formula, symmetry, system, functional, remark, Bader charge [e], shortest Li-F interatomic distance [angstrom]
lithium fluoride(111) surface, Fm-3m, "16.1 Å slab with stepped termination, surface cell a = 5.64 Å, b = 5.64 Å, γ = 60°, one of its two surfaces, Li site at depth 1.09 Å from the outermost atom", r²SCAN, a lower structure may be missing; may depend on the slab's thickness, 0.91, 1.818